Crystal; Symmetry; System; Functional; Remark; Result
the reaction Ru(dmbd)(CO)3* → Ru(CO)3* + dmbd* on Al/Ru-terminated RuAl(110); -; dmbd: 2,3-dimethylbutadiene; r2SCAN+rVV10//rev-vdW-DF2; "this method puts whole depositions too far uphill; the slab's lower magnetic state isn't used"; reaction energy with each species adsorbed separately -1.36 eV
MgAl2O4 spinel; Fd-3m; interstitial Si, with the pure elements as reservoirs; rev-vdW-DF2 with HSE06 band edges; "a lower state may be missing; the guest may have taken a host atom's site; an unsure finite-size correction; not checked against measurements"; "defect formation enthalpy with the Fermi energy at midgap 4.28 eV; lowest-formation-energy charge state at midgap 4 e"
interstitial hydrogen near the 4H-SiC(1-100)/SiO2 interface; -; 1.8 Å into the amorphous SiO2 from interface 2, bonded to 1 O at charge +1, bonded to 1 C at charge -1, Fermi level at the VBM of 4H-SiC, against H2 molecules; HSE06; "one site in one model; not checked against measurements"; defect formation energy E_f for q = +1 -0.95 eV
θ-aluminum oxide; C2/m; F replacing O neighboring interstitial H, charge +1, spin 1/2, on the O site with 3 Al at a mean 1.83 Å, about C1 symmetry, nucleus: O with 4 Al at 1.82 to 2.02 Å, 2.3 Å from the atom with the most spin; HSE06; this charge is never the stable one; net p-electron spin within the atom's projector augmented-wave sphere 0.016 electrons
Ba4Ti3O10 (barium titanium oxide); Fmm2; -; DD-PBE0 on r2SCAN+rVV10 geometries; -; calculated VBM–CBM gap 3.8 eV
Si–O bond cleavage in Si(OH)2F-OSiH3 (a cluster model of SiO2) by HF in aqueous solution; -; 1 explicit waters beyond the reactants, c(etchant) = 1 mol/L, associative; PBE0-D3(BJ)/SMD//B3LYP-D4; "this method missed its lab check; the change with temperature is unreliable"; log10(k_Eyring/s⁻¹) per bond at 80 °C with 1 mol/L etchant 2.7
palladium silicide; P-62m; Os replacing Pd, most stable of the symmetry-inequivalent sites, chemical-potential limits from the pure elements or the onset of spontaneous vacancies, other compounds neglected; RPBE on r2SCAN geometries; not checked against measurements; "Os impurity formation energy in the Pd-rich limit, referenced to bulk Os 1.45 eV; Os impurity formation energy in the Si-rich limit, referenced to bulk Os 0.46 eV"
two-step thermal ALD cycle Cu(hfac)(cod) → HCOOH depositing Cu on Cu(111); -; doses: 10 Pa for 2 s then 100 Pa for 10 s, with 5 s purges, cod: 1,5-cyclooctadiene, hfac: hexafluoroacetylacetonate; a mean-field microkinetic model on rev-vdW-DF2 (worse than guessing on published processes); "this model missed its lab check; the precursor already loosens a ligand as it lands; the model has no sink for the precursor's carbon, so any that stays limits growth; the precursor may go on decomposing, so the real window may end far lower; the film may be impure; the window has gaps"; onset temperature of the ALD window in a scan from 50 to 400 °C 50 °C
clean (110)-oriented InP surface; -; neutral S atom on P's site, A = 1.47 nm² per surface cell; rev-vdW-DF2//r2SCAN+rVV10; "r2SCAN+rVV10 missed its lab check; may include the trapping of the dopant's carrier"; "energy change on moving the atom from the sixth layer to the top layer -0.74 eV; ΔE_seg(L6→L2), negative for favourable segregation -0.31 eV; 6th-to-3rd-layer segregation energy, negative when segregation is favoured -0.11 eV; E_seg(6→4), negative = favourable -0.08 eV"
chlorinated m-HfO2(-111), Cl areal density 9.2 × 10¹⁴ cm⁻²; -; reaction Hf* + 4 Cl* + CF3COOH(g) → Hf vacancy + HfCl3(CF3COO)(g) + HCl(g) at a top Hf atom (originally bonded to 4 O and 3 Cl), surface area of 1.31 nm² per cell; r2SCAN+rVV10; "this method missed its lab check on which materials etch; includes the strain of a crowded layer; may include a rearrangement of the surface"; energy of the overall reaction per atom removed 1.67 eV
an O vacancy near the interface of ZrO2/SiO2 on Si(001); -; 0.1 Å into the amorphous ZrO2 from interface 3, the second interface of SiO2 with ZrO2, at a site bonded to 1 Si + 2 Zr; r2SCAN; "one site in one model; one charge is only metastable; the same calculation in HSE06 missed its lab check"; ε(+1/0) − E_VBM, Si -0.94 eV
the reaction HCOOH* → CHOH* + O* on Mo(321) precovered with 6.3 Br per nm²; -; 1.11 nm² cell; harmonic transition-state theory on RPBE//rev-vdW-DF2; the reactant is unbound in this method, so this means little; "log₁₀ of the forward rate constant kf (s⁻¹) at 200 °C 9.5; log₁₀ of the forward rate constant kf (s⁻¹) at 300 °C 10.2; log₁₀ of the forward rate constant kf (s⁻¹) at 400 °C 10.6"
hydroxylated monoclinic ZrO2 (-111) facet with 4.5 μ-OH groups per nm²; -; "C atom (bonded to 3 H and N; C-N 1.45 Å; one of 9 alike) of intact adsorbed Ta(NMe2)5, surface coverage 0.75 nm⁻²"; HSE06 ΔSCF on r2SCAN+rVV10 geometries; "not checked against measurements; at best metastable, as a reacted form is lower; a bond of the surface opens"; core-level C 1s binding-energy shift relative to C bonded to 3 H and N in gaseous Ta(NMe2)5 -1.12 eV
hydrogen transfer from adsorbed Ta(CH3) to the N-terminated ε-TaN(10-11) surface to form adsorbed Ta(CH2); -; -; RPBE//rev-vdW-DF2; -; forward barrier Ea,fwd, referenced to the adsorbed reactant 0.70 eV
orthorhombic Hf0.5Zr0.5O2 thin film between (111)-oriented TiN electrodes, with 5.6 additional oxygen atoms per square nanometer; -; "O atom (bonded to 1 Al at 1.78 Å, 1 Hf at 2.10 Å and 1 Zr at 2.22 Å; bonded to the added Al; 3.7 Å into the orthorhombic Hf0.5Zr0.5O2 from the electrode's outer plane that the polarization points away from) at Al on Zr's site (3.1 Å into the orthorhombic Hf0.5Zr0.5O2 from the electrode's outer plane that the polarization points away from) in a stack"; r2SCAN ΔSCF; "atoms' shifts narrowly missed their lab check; one small model of the interface; the oxide has a head-to-head domain wall; the oxide's binding energies are probably too high"; O 1s BE (vs. EF, calibrated to one measured line) 531.43 eV
indium gallium zinc oxide; R3m; Gd replacing Zn, modeled as ordered, charge state q = +1; PBEsol; its small supercell probably lowers the symmetry; "Gd–O distance to the 2 nearest O neighbors 2.15 Å; Gd–O bond-stretching stiffness for each of the 2 O atoms closest to Gd 10.2 eV/Å²; 3rd to 4th shortest Gd–O interatomic distance 2.16 Å; Gd–O stretching force constant for the 3rd to 4th nearest O atoms 9.8 eV/Å²; separation between gadolinium and its 5th closest neighboring oxygen atom 2.42 Å; Gd–O stretching force constant for the 5th nearest O atom 1.8 eV/Å²"
the third transition state in the aqueous cleavage of the Si-N bond of Si(NHSiH3)F2-NHSiH3 (a cluster model of silicon nitride) by H2PO4⁻; -; "3 further explicit waters, etchant at 1 mol/L, associative path; at this point: Si-N breaks"; ωB97M-V/SMD//B3LYP-D4; -; "Wiberg bond order between the central Si and the leaving N 0.12; IAO net charge q(Si) of the central atom 1.97 e; leaving N atom charge (IAO) -1.01 e"
Si0.5Ge0.5(100)(2×1) with one H at each end of every dimer, after taking up 2.4 × 10¹⁴ HF/cm²; -; recoil ejection of H from the surface, outward normal impulse on the hydrogen atom, bound to 1 surface germanium atom and recessed 1.66 Å from the highest atom, 1.22 nm² simulation cell at 0 K; r2SCAN molecular dynamics; not checked against measurements; "estimated residual outward kinetic energy of H after escape, for a recoil energy of 3.349 eV 0.09 eV; estimated residual outward kinetic energy of H after escape, for a recoil energy of 4.763 eV 1.53 eV"
pristine TiN(100); -; "band of the N-Hf stretch of Hf bonded to three Cl and N (mixed with the Ti-N stretch of N bonded to Hf and five Ti; one mode per cell) at the reacting site after the step HfCl4 → HfCl3* + Cl*, in-plane cell area of 1.2 nm²"; r2SCAN+rVV10; "such values missed their lab check in r2SCAN+rVV10; the product may have lower forms"; harmonic frequency 595 cm⁻¹
β-Si3N4(10-10) with 4.5 NH2 and 4.5 NH per nm², after replacing 3.0 NH2 per nm² by F; -; surface area of 1.32 nm² per cell; r2SCAN+rVV10; -; E_vac(modified) − E_vac(unmodified), each relative to the potential deep in the slab 0.96 eV
C2H5(ads) → CH3(ads) + CH2(ads) on HfSi(210) (Si termination, cell axes b < c < a); -; -; harmonic transition-state theory on RPBE//rev-vdW-DF2; -; "log₁₀ of the forward rate constant kf (s⁻¹) at 200 °C -1.8; log₁₀ of the forward rate constant kf (s⁻¹) at 300 °C 0.8; log₁₀ of the forward rate constant kf (s⁻¹) at 400 °C 2.7; log10 kb (s⁻¹ per site, unit coverages) at 300 °C 2.6"
non-crystalline In–Ga–Zn oxide with [In]:[Ga]:[Zn] = 10:1:1; -; "In atom (neighbours O at 2.05, 2.13, 2.15, 2.28 and 2.29 Å; H at 1.92 Å; nearest metal In at 3.19 Å; 1.92 Å from the defect) at interstitial H (charge -1; as H on metal; nearest metals In at 1.9 Å, In at 2.1 Å, Ga at 2.3 Å, Ga at 2.6 Å and In at 2.8 Å)"; r2SCAN ΔSCF; "not checked against measurements; a learned potential made the glass; usually not the lowest form at this charge; without the cell's charged background, about 0.2 eV higher per unit of positive charge"; XPS chemical shift ΔEb of the In 3d level relative to its mean in the defect-free film -0.40 eV
tetragonal P42/nmc ZrO2 with Ba substituting 6.25% of the cation sites and charge-compensating vacancies on 3.12% of the O sites; -; in-plane cell vectors of the polar phase's (111) plane scaled by 0% biaxial strain, own orientation of lowest energy, one special quasi-random Zr30Ba2O62 cell; r2SCAN; "the same calculation in r2SCAN+rVV10 missed its lab check; the tetragonal cell is distorted, and is tetragonal only on average"; total energy difference with respect to the Pca2_1 ferroelectric film -11.0 meV per formula unit
gas-phase ion-pair formation e⁻ + ScCp2(SiH3) → ScCp(SiH3)⁺ + Cp⁻ + e⁻; -; -; ωB97M-V//ωB97X-D3(BJ); not checked against measurements; thermodynamic energy threshold E_thr at 0 K 8.70 eV